Computed values

Compound, Symmetry, Case, Method, Result
alpha-O, C2/m, at 3 GPa, sX-LDA, minimum optical phonon frequency ω_min at the Γ point (imaginary modes negative) 187.5 cm-1
Ti2Zr2SiGe, "Imma, no. 74", -, HISS, calculated band gap E_g 0.00 eV
ScPdAgZn, Imm2, -, PET-OMat-S (machine-learned potential), V/N 17.1 Å³/atom
AgBi3O6, P2/m, -, DFT-PBEsol, calculated minimum direct band gap 0.757 eV